[DFT-r2SCAN] ferroelectric orthorhombic hafnium dioxide, N_O–N_O pair, net charge +3, O site (CN = 3) + O site (CN = 4), symmetry C1: d(N–N) at the defect = 1.173 angstrom, total magnetic moment (spin contribution) = 1 Bohr magnetons